Computed values

revTPSS gives monoclinic TiTa₂NbC₄ (C2/m, no. 12) a theoretical bandgap of 0.0 eV. GGA-PBE predicts that rhombohedral Sr₂Hf₇O₁₆ (R3̄, no. 148) (-1.5% (0001) biaxial strain) has a theoretical lowest direct bandgap of 4.616 eV. GGA-PBE gives a nanosheet of ZrTe₅ (+0.75% in-plane biaxial strain) a total energy per atom referenced to zero strain of 0.892 meV per atom and a mean in-plane 2D stress (positive = tensile) of 0.480 N/m. CHGNet 0.3.0 (machine-learned potential) gives Ti4C3N (R-3m) a volume per atom of 10 Å3/atom.